Calculated properties

Within PET-OMat-S (machine-learned potential), Pd$_{4}$GeSi$_{3}$ [Pm, monoclinic] is found to have a VRH shear modulus G of 48.54 GPa and an E$_{VRH}$ of 130.2 GPa.